Relaxed structures from a DFT study of the aqueous cleavage of the B-O bond of B(OH)2-OB(OH)2 (a cluster model of B2O3) by H3PO4; 3 further explicit waters

They can include metastable forms and fragments. Learned potentials proposed many of the starting structures.

An intermediate (2 B, 13 H, 12 O and 1 P atoms, singlet), relaxed in B3LYP-D4 in a continuum of water:
28
pbc="F F F"
O 1.753 -0.307 -2.37
B 2 0.535 -1.296
O 3.315 0.622 -0.908
O 1.02 1.212 -0.646
B -0.403 0.962 -0.828
O -1.201 1.812 0.062
O -0.737 1.054 -2.226
O 0.565 -0.767 1.802
P -0.505 -1.363 0.846
O -0.038 -2.778 0.455
O -1.856 -1.557 1.586
O -0.712 -0.489 -0.387
O 0.025 1.628 2.498
O 1.781 -2.913 -1.29
O -3.22 0.584 1.422
H 0.832 -0.194 -2.675
H 3.436 1.181 -0.127
H -2.597 1.126 0.872
H -1.664 0.834 -2.392
H 0.398 0.201 2.13
H 0.738 -2.837 -0.244
H -1.306 2.704 -0.299
H -0.426 1.883 1.653
H 0.811 2.193 2.556
H 1.83 -2.033 -1.731
H 2.658 -3.053 -0.898
H -2.474 -0.722 1.549
H -4.023 0.482 0.886
